When trigonal Mo2LuCsO8 (P-3m1) is calculated with r²SCAN, the crystal density is 4.16 g/cm3, the decomposition energy ΔEd (compound minus competing phases) is 8 meV/atom and the crystal binding energy relative to isolated atoms is 5.87 eV atom⁻¹.
We ran HSE06 on cubic TaRbO3 and found that its theoretical min. direct gap is 3.93 eV.
When orthorhombic TiAlRbO4 (Pnn2) (NM calculation) is calculated with r²SCAN, the crystal density is 3.13 g/cm3 and the crystal binding energy relative to isolated atoms is 5.96 eV atom⁻¹.
We ran r²SCAN on monoclinic NbBiO4 (C2/c) and found that its net spin moment is 0.00 μB/atom.
When cubic PtScAs (F-43m) is calculated with r²SCAN, the E_f is -0.97 eV atom⁻¹.
When Cu2MoSe4 (I-42m) is calculated with r2SCAN+rVV10, the net spin moment is 0.00 μB/atom.
When rhombohedral Tc3C (R-3m) is calculated with r²SCAN, the E_f is 0.07 eV atom⁻¹.
We ran r²SCAN on rhombohedral GaGeSiAs (R3m) and found that its cell volume per atom is 22.0 Å³ per atom.
We ran r2SCAN, of the electrons alone, at long wavelengths on orthorhombic NbO(PO4) (Pnma) and found that its optical index n is 1.958 and its double refraction is 0.109.
When tetragonal Bi2YO4I (P4/mmm) is calculated with r2SCAN+rVV10, the E_f is -2.15 eV atom⁻¹.
We ran HSE06+D3 on claudetite II (As2O3) (P21/c) and found that its theoretical band gap is 4.48 eV. When As2O3 (P21/c) is measured, the band gap is 4.0 eV (monoclinic).
We ran PBEsol, for one domain at 0 K on rhombohedral SnNaF3 (R3c) and found that its absolute value of the piezoelectric charge constant d33 along the c axis is 22.5 pC/N.